DFT results

| Crystal | Symmetry | Case | Method | Surface energy per unit area [J/m2] |
|---|---|---|---|---|
| samarium molybdenum manganese silicide Sm2MoMn3Si4 | P-4m2 | (1 0 3) surface | DFT-r2SCAN | 1.46 |
| La-Ga-Al compound LaGaAl | P3m1 | (01-15) surface | DFT-r2SCAN | 1.01 |
| manganese palladium hydride MnPd4H | Amm2 | (0 0 1) surface | DFT-r2SCAN | 1.38 |
| (1 1 3)-oriented AsCo4GeMn2 surface | P4/mmm | - | DFT-r2SCAN | 1.96 |
| (1 0 2)-oriented LaN2STa surface | P4mm | - | r2SCAN+D4 | 1.14 |
| ZnIn2As2Te | Cc | (110) surface | DFT-r2SCAN | 0.53 |
| copper nickel chloride Cu2NiCl6 | C2/m | (1 0 0) surface | r2SCAN+U | 0.11 |
| FeRu | P63/mmc | (10-10) surface | DFT-r2SCAN | 2.28 |